Within DFT (PBE), rock-salt barium selenide(110) (space group Fm-3m) (13.9 Å thick film) (remark: doubtful: it includes the strain energy of another functional's geometry) is found to have a surface energy of 0.59 J/m2.

The (001) face of S phase (MgCuAl2) (7.0 Å thick film) was studied in DFT (PBEsol), where its density of states within about 0.2 eV of the Fermi level equals 0.412 states/eV per atom.

As measured, CeCo2Si2 (I4/mmm) has a band gap of 0 eV (a metal, no gap). Within r2SCAN meta-GGA, CeCo2Si2 (space group I4/mmm) is found to have a calculated band gap of 0.00 eV.

Within DFT (PBE), rock-salt tin monoselenide(110) (space group Fm-3m) (4.2 Å thick film) (remark: doubtful: it includes the strain energy of another functional's geometry) is found to have a surface energy of 0.16 J/m2.

Experimentally, bulk NaNO2 (Imm2) has an optical gap of 3.14 eV (293 K). The (100) surface of NaNO2 (space group Imm2) (8.9 Å film) was studied in DFT (PBE), where its calculated band gap equals 2.25 eV.

Within rVV10, a free-standing 2D crystal of hexagonal WSeTe (space group P63mc) (1 layer thick) is found to have a calculated smallest direct gap of 1.306 eV.

Within DFT-LDA, tetragonal Na3Cl2Br(110) (space group I4/mmm) (5.7 Å thick film) is found to have an ionization energy of 6.98 eV.

monoclinic Ge5SSeTe3(010) (space group Cm) (4.1 Å thick film) was studied in PBE0@PBE, where its ionization energy equals 5.49 eV.